DFT results

HgMn5 (space group Cmmm, #65) by GGA-PBEsol => volume 12 Å³/atom
Hf5IrIn4 (space group P4/mmm) by PET-OMat-S (machine-learned potential) => shear modulus (Hill average) 46.17 GPa, Young's modulus (Hill average) 121.1 GPa, elastic constant C11 168.1 GPa, elastic constant C12 76.80 GPa, elastic constant C13 82.41 GPa, elastic constant C33 146.4 GPa
Y2AsSb (space group P-3m1, #164) by r²SCAN => density of states within about 0.4 eV of the Fermi level 0.143 states/eV per atom, energy relative to the P63/mmc order 36.28 meV/atom
Zn4Cd2Mg6Te3Se9 (space group Pm, #6) by HSE => calculated band gap 1.5 eV